Calculated properties

Na3TeF [No. 221], temperature: 900, carriers: holes, doping: 19; AMSET, without screening, in r2SCAN with spin-orbit coupling; AMSET-calculated hole mobility μh at 900 K: 1 cm²/(V s); thermoelectric power from AMSET for 10¹⁹ holes/cm³ at 900 K: 654 uV/K; AMSET power factor S²σ at optimal hole doping at 900 K: 10.8 μW/(cm K²)
GaMg2AgSe4 [No. 31], temperature: 900, bands: hse06, carriers: holes, doping: 19; AMSET without the carriers' screening of phonons (r2SCAN's bands fitted to HSE06's, with spin-orbit coupling); AMSET-calculated hole mobility μh at 900 K: 2 cm²/(V s); hole mobility μh at 900 K along the second-highest-mobility axis (AMSET): 2 cm²/(V s); relative contribution of polar optical phonons to hole scattering in the pure crystal at 900 K: 95 %; polar optical phonon scattering rate of holes in the pure crystal at 900 K: 420.1 per ps; AMSET-calculated mobility at 900 K for a hole concentration of 10¹⁹ cm⁻³: 2 cm²/(V s); σ (p = 10¹⁹ cm⁻³, 900 K, AMSET): 2 S/cm
ordered CuIn0.5Al0.5S2 [No. 82]; AMSET without the carriers' screening of phonons (r2SCAN's bands fitted to HSE06's, with spin-orbit coupling); AMSET-calculated hole mobility μh at 900 K: 5 cm²/(V s); AMSET power factor S²σ at optimal hole doping at 900 K: 20.3 μW/(cm K²); thermoelectric power from AMSET for 10¹⁹ holes/cm³ at 900 K: 592 uV/K; figure of merit zT at 900 K and optimal hole doping, using an assumed value of κl: 1.15; hole mobility μh at 900 K along the second-highest-mobility axis (AMSET): 4 cm²/(V s); polar optical phonon scattering rate of holes in the pure crystal at 900 K: 244.5 per ps
Al3LuC3 [No. 194]; AMSET without the carriers' screening of phonons (r2SCAN's bands fitted to HSE06's, with spin-orbit coupling); AMSET-calculated hole mobility μh at 900 K: 17 cm²/(V s); AMSET power factor S²σ at optimal hole doping at 900 K: 6.1 μW/(cm K²); thermoelectric power from AMSET for 10¹⁹ holes/cm³ at 900 K: 329 uV/K; figure of merit zT at 900 K and optimal hole doping, using an assumed value of κl: 0.42; hole mobility μh at 900 K along the second-highest-mobility axis (AMSET): 7 cm²/(V s); polar optical phonon scattering rate of holes in the pure crystal at 900 K: 239.6 per ps
Ca3Ti2O7 [Cmc21]; AMSET without the carriers' screening of phonons (r2SCAN's bands fitted to HSE06's, with spin-orbit coupling); AMSET-calculated hole mobility μh at 900 K: 0.0 cm²/(V s); AMSET power factor S²σ at optimal hole doping at 900 K: 1.9 μW/(cm K²); thermoelectric power from AMSET for 10¹⁹ holes/cm³ at 900 K: 652 uV/K; figure of merit zT at 900 K and optimal hole doping, using an assumed value of κl: 0.17; hole mobility μh at 900 K along the second-highest-mobility axis (AMSET): 0.0 cm²/(V s); polar optical phonon scattering rate of holes in the pure crystal at 900 K: 604.2 per ps
chalcopyrite-type CuPN2; AMSET without the carriers' screening of phonons (r2SCAN's bands fitted to HSE06's, with spin-orbit coupling); AMSET-calculated hole mobility μh at 900 K: 1 cm²/(V s); AMSET power factor S²σ at optimal hole doping at 900 K: 7.4 μW/(cm K²); thermoelectric power from AMSET for 10¹⁹ holes/cm³ at 900 K: 667 uV/K; figure of merit zT at 900 K and optimal hole doping, using an assumed value of κl: 0.62; hole mobility μh at 900 K along the second-highest-mobility axis (AMSET): 1 cm²/(V s); polar optical phonon scattering rate of holes in the pure crystal at 900 K: 198.7 per ps
ordered MgSn0.5Si0.5P2 [No. 82]; AMSET without the carriers' screening of phonons (r2SCAN's bands fitted to HSE06's, with spin-orbit coupling); AMSET-calculated hole mobility μh at 900 K: 9 cm²/(V s); AMSET power factor S²σ at optimal hole doping at 900 K: 24.5 μW/(cm K²); thermoelectric power from AMSET for 10¹⁹ holes/cm³ at 900 K: 556 uV/K; figure of merit zT at 900 K and optimal hole doping, using an assumed value of κl: 1.26; hole mobility μh at 900 K along the second-highest-mobility axis (AMSET): 8 cm²/(V s); polar optical phonon scattering rate of holes in the pure crystal at 900 K: 157.9 per ps
LaAgOSe [P4/nmm]; AMSET without the carriers' screening of phonons (r2SCAN's bands fitted to HSE06's, with spin-orbit coupling); AMSET-calculated hole mobility μh at 900 K: 3 cm²/(V s); AMSET power factor S²σ at optimal hole doping at 900 K: 4.1 μW/(cm K²); thermoelectric power from AMSET for 10¹⁹ holes/cm³ at 900 K: 443 uV/K; figure of merit zT at 900 K and optimal hole doping, using an assumed value of κl: 0.28; hole mobility μh at 900 K along the second-highest-mobility axis (AMSET): 4 cm²/(V s); polar optical phonon scattering rate of holes in the pure crystal at 900 K: 555.6 per ps
Ca3BO3P [No. 194]; AMSET without the carriers' screening of phonons (r2SCAN's bands fitted to HSE06's, with spin-orbit coupling); AMSET-calculated hole mobility μh at 900 K: 1 cm²/(V s); AMSET power factor S²σ at optimal hole doping at 900 K: 5.8 μW/(cm K²); thermoelectric power from AMSET for 10¹⁹ holes/cm³ at 900 K: 648 uV/K; figure of merit zT at 900 K and optimal hole doping, using an assumed value of κl: 0.47; hole mobility μh at 900 K along the second-highest-mobility axis (AMSET): 0.0 cm²/(V s); polar optical phonon scattering rate of holes in the pure crystal at 900 K: 974.9 per ps
ordered Cd0.25Zn0.75S [No. 121], temperature: 900, bands: hse06, carriers: holes, doping: 19; AMSET without the carriers' screening of phonons (r2SCAN's bands fitted to HSE06's, with spin-orbit coupling); AMSET-calculated hole mobility μh at 900 K: 6 cm²/(V s); hole mobility μh at 900 K along the second-highest-mobility axis (AMSET): 6 cm²/(V s); relative contribution of polar optical phonons to hole scattering in the pure crystal at 900 K: 93 %; polar optical phonon scattering rate of holes in the pure crystal at 900 K: 308.3 per ps; AMSET-calculated mobility at 900 K for a hole concentration of 10¹⁹ cm⁻³: 5 cm²/(V s); σ (p = 10¹⁹ cm⁻³, 900 K, AMSET): 9 S/cm
InZn2AgS4 [No. 31], temperature: 900, bands: hse06, carriers: holes, doping: 19; AMSET without the carriers' screening of phonons (r2SCAN's bands fitted to HSE06's, with spin-orbit coupling); AMSET-calculated hole mobility μh at 900 K: 3 cm²/(V s); hole mobility μh at 900 K along the second-highest-mobility axis (AMSET): 3 cm²/(V s); relative contribution of polar optical phonons to hole scattering in the pure crystal at 900 K: 94 %; polar optical phonon scattering rate of holes in the pure crystal at 900 K: 369.0 per ps; AMSET-calculated mobility at 900 K for a hole concentration of 10¹⁹ cm⁻³: 3 cm²/(V s); σ (p = 10¹⁹ cm⁻³, 900 K, AMSET): 5 S/cm
LiCaN [Pnma]; AMSET without the carriers' screening of phonons (r2SCAN's bands fitted to HSE06's, with spin-orbit coupling); AMSET-calculated hole mobility μh at 900 K: 0.0 cm²/(V s); AMSET power factor S²σ at optimal hole doping at 900 K: 3.2 μW/(cm K²); thermoelectric power from AMSET for 10¹⁹ holes/cm³ at 900 K: 644 uV/K; figure of merit zT at 900 K and optimal hole doping, using an assumed value of κl: 0.27; hole mobility μh at 900 K along the second-highest-mobility axis (AMSET): 0.0 cm²/(V s); polar optical phonon scattering rate of holes in the pure crystal at 900 K: 771.6 per ps
ordered Mg0.25Cd0.25Zn0.5Te [No. 82], temperature: 900, bands: hse06, carriers: holes, doping: 19; AMSET without the carriers' screening of phonons (r2SCAN's bands fitted to HSE06's, with spin-orbit coupling); AMSET-calculated hole mobility μh at 900 K: 15 cm²/(V s); hole mobility μh at 900 K along the second-highest-mobility axis (AMSET): 15 cm²/(V s); relative contribution of polar optical phonons to hole scattering in the pure crystal at 900 K: 93 %; polar optical phonon scattering rate of holes in the pure crystal at 900 K: 167.1 per ps; AMSET-calculated mobility at 900 K for a hole concentration of 10¹⁹ cm⁻³: 14 cm²/(V s); σ (p = 10¹⁹ cm⁻³, 900 K, AMSET): 22 S/cm
LaAgOS [P4/nmm], temperature: 900, bands: hse06, carriers: holes, doping: 19; AMSET without the carriers' screening of phonons (r2SCAN's bands fitted to HSE06's, without spin-orbit coupling); AMSET-calculated hole mobility μh at 900 K: 2 cm²/(V s); hole mobility μh at 900 K along the second-highest-mobility axis (AMSET): 3 cm²/(V s); relative contribution of polar optical phonons to hole scattering in the pure crystal at 900 K: 99 %; polar optical phonon scattering rate of holes in the pure crystal at 900 K: 703.1 per ps; AMSET-calculated mobility at 900 K for a hole concentration of 10¹⁹ cm⁻³: 2 cm²/(V s); σ (p = 10¹⁹ cm⁻³, 900 K, AMSET): 3 S/cm
Sr3(BO3)As [P63/mmc]; AMSET without the carriers' screening of phonons (r2SCAN's bands fitted to HSE06's, with spin-orbit coupling); AMSET-calculated hole mobility μh at 900 K: 1 cm²/(V s); AMSET power factor S²σ at optimal hole doping at 900 K: 3.2 μW/(cm K²); thermoelectric power from AMSET for 10¹⁹ holes/cm³ at 900 K: 557 uV/K; figure of merit zT at 900 K and optimal hole doping, using an assumed value of κl: 0.27; hole mobility μh at 900 K along the second-highest-mobility axis (AMSET): 0.0 cm²/(V s); polar optical phonon scattering rate of holes in the pure crystal at 900 K: 980.7 per ps
ordered ZnSe0.8S0.2 [No. 160]; AMSET without the carriers' screening of phonons (r2SCAN's bands fitted to HSE06's, with spin-orbit coupling); AMSET-calculated hole mobility μh at 900 K: 7 cm²/(V s); AMSET power factor S²σ at optimal hole doping at 900 K: 9.1 μW/(cm K²); thermoelectric power from AMSET for 10¹⁹ holes/cm³ at 900 K: 439 uV/K; figure of merit zT at 900 K and optimal hole doping, using an assumed value of κl: 0.45; hole mobility μh at 900 K along the second-highest-mobility axis (AMSET): 9 cm²/(V s); polar optical phonon scattering rate of holes in the pure crystal at 900 K: 236.2 per ps